First-principles data

a bilayer of GaSe-type Ga2SSe (S-Ga-Ga-Se from the bottom) on H-MoTe2 in AbA AccA stacking (stacking order: bottom → top, anions: uppercase, in-plane lattices: strained to match) was studied in DFT-LDA (remark: not checked against measurements), where its energy relative to AbA BaaB stacking equals 67.85 meV per unit cell, its spacing of the atomic planes bounding the van der Waals gap equals 3.925 Å and its Δφ (electrostatic potential in vacuum, above minus below) equals 213.4 mV.